First-principles data

compound; symmetry; theory; result
V2Al; I4/mmm; HSEsol; computed energy gap 0.00 eV
ScTaN2O; Pmc21; r2SCAN; directionally averaged hole effective mass (harmonic mean) 0.690 m_0